Simulation summary

Neutral Li at an interstitial site in GaAlIn2S6 [R3] (30-atom cell, μ_i = μ_i(pure element)) was studied in PBE (remark: doubtful: it includes the strain energy of another functional's geometry), where its E_form equals -0.75 eV.
the wurtzite aluminium phosphide (10-10) surface (6.7 Å thick film) was studied in AM05, where its electron affinity (EA) equals 3.85 eV.
Within PBEsol, Li2MnFeV2O8 [C2/m] (remark: doubtful) is found to have an average volume per atom of 10.7 Å³/atom.
Within PBEsol, the GaScN2 (11-20) surface [P3m1] (6.7 Å thick film) is found to have a calculated E_gap of 2.02 eV.
Ga4PAs2Sb [Cm] was studied in PET-OMAD-S (machine-learned potential) (remark: without LO-TO splitting), where its highest phonon wavenumber at q = 0 (without LO–TO splitting) equals 344 1/cm.
Within HSE06+D3(BJ), a neutral Zn vacancy (site 1 of 3) in zinc orthotellurate [R3] (40 atoms per supercell) is found to have a calculated maximum gap around the Fermi energy of 2.093 eV, a calculated energy gap between occupied and unoccupied states of 0.522 eV, a net spin magnetization integrated over the cell of 2 μ_B and a largest local spin magnetic moment μ_spin of 0.335 μ_B.
The (11-20) surface of GaAlSb2 [R3m] (4.3 Å film) was studied in PBE (remark: doubtful: it includes the strain energy of another functional's geometry), where its E_surf equals 0.43 J/m^2.
Within PBEsol, the CrTiO4 (100) surface [Cmmm] (9.6 Å thick film) is found to have a DOS within ~0.2 eV of E_F of 0.386 states/eV per atom, a spin polarisation in the vicinity of the Fermi level of 100 % and a largest local spin magnetic moment μ_spin of 1.716 μ_B.
Within PBEsol, the Pd2SrGe2 (100) surface [I4/mmm] (8.7 Å thick film) is found to have an E_surf of 1.04 J/m^2.
Within r²SCAN, the (001) surface of rock-salt YAs [Fm-3m] (14.6 Å film) is found to have a DOS within ~0.2 eV of E_F of 0.056 states/eV per atom.
Within PBE, GaSc3SeTe5 [Pm] is found to have an average volume per atom of 30.5 Å³/atom.
K2ClBr [R-3m] was studied in PBEsol, where its average volume per atom equals 32.8 Å³/atom.